First-principles data

According to PBEsol, the neutral point defect N_i in Al4N3P (Amm2) (supercell size: 32 atoms) has a displacement d_max of the most displaced host atom of 0.608 Å. At the r2SCAN level, the (11-20) face of Mg3SSeTe (P3m1) (film 8.6 angstroms in thickness) shows a theoretical minimum direct band gap of 2.878 eV. At the SevenNet-0 (machine-learned potential) level, Cu2GaAlO4 (Pnnm) shows an isotropic shear modulus μ (Hill approximation) of 57.50 GPa, a VRH-averaged elastic modulus E of 154.4 GPa, a Poisson's ratio (Voigt–Reuss–Hill average) of 0.342, a speed of sound (longitudinal, polycrystalline) of 6.580 km/s, a transverse sound velocity vt of the polycrystalline aggregate of 3.222 km/s and an elastic Debye temperature θD of 487.7 K. According to PBEsol, the (110) surface of MgGeAs2 (I-42d) (8.4 Å film) has a mean nearest-neighbor separation of 2.447 Å, an extent of the slab's atomic coordinates along the surface normal of 7.188 Å and a minimum interatomic distance of 2.321 Å. At the PBEsol level, Zn4NiCu3 (I4/mmm) shows an E_form of -0.14 eV atom⁻¹. According to rigid-ion Morse (force field), ordered Ba0.25Sr0.75ZrO3 (Im-3m) (remark: doubtful: the cell and its end members may not have kept one structure) has a BaZrO3–SrZrO3 mixing energy (Pm-3m endmembers as reference) of 0.015 meV per atom. At the PBEsol level, the (111) face of iron (Fm-3m) (film 7.9 angstroms in thickness) (remark: doubtful) shows an electronic density of states near the Fermi level (within about 0.2 eV) of 2.331 states/eV per atom. According to LDA, the (11-20) face of SnPbSb2 (R3m) (film 4.1 angstroms in thickness) has a γ_surf of 0.39 J/m^2. According to r2SCAN, the (110) face of Al2CuCo (P4/mmm) (film 10.1 angstroms in thickness) (remark: doubtful) has an E_vac − EF of 4.81 eV. According to PET-MAD-S 1.6 (machine-learned potential), the point defect Ga_Ta (site 2 of 2) in tantalum carbide (P63mc) (1/16 substitution) has a substitution energy of 1.84 eV. According to optB86b-vdW, I substituting for S (next to 3 Ta) in TaWS4 (P-6m2) (1 in 16) (remark: doubtful: it includes the strain energy of another functional's geometry) has a substitution energy of 0.60 eV. According to PBE+D3(BJ), a two-dimensional (2D) nanosheet of MoSeTe (P-3m1) (layer count 1) has a directional harmonic mean hole mass ⟨1/mh*⟩⁻¹ of 0.869 m₀. According to PBE+D3(BJ), Sb2SSeI2 (P21/m) has an E_form of -0.51 eV atom⁻¹. According to PBEsol, AlWN2 (P3m1) has a lowest optical-branch frequency at the BZ center (negative for an imaginary mode) of 172.4 1/cm. At the RPBE level, the (100) face of β-PdBi2 (film 6.7 angstroms in thickness) shows an E_vac − EF of 4.20 eV. According to PBEsol, ZrHf2Si3N8 (P1) has a K0 of 159 GPa.